| Crystal | Symmetry | Theory | Result |
|---|---|---|---|
| orthorhombic MoO3 | Pnma | DFT (r2SCAN) | b-axis hole effective mass 2.2 mₑ; hole effective mass along [001] 2.5 mₑ; a-axis hole mass m_h,a 3.7 mₑ |
| RbSr2CdF8 | Pmmm | DFT (r2SCAN) | b-axis hole effective mass 1.2 mₑ; a-axis hole mass m_h,a 9.1 mₑ |